With r²SCAN, we obtain for FeBe₃ intermetallic (R3̄m, rhombohedral) a net magnetic moment μ of 0.4 μ_B/atom.
With r²SCAN+U+rVV10, we obtain for the barium cobalt oxide BaCo₂O₃ (Cmc2₁, orthorhombic) a theoretical smallest direct band-gap energy Eg,dir of 2.18 eV.